Simulation summary

- rhombohedral Sr2PdGa (R3m): r2SCAN+rVV10 theoretical bandgap energy 0.00 eV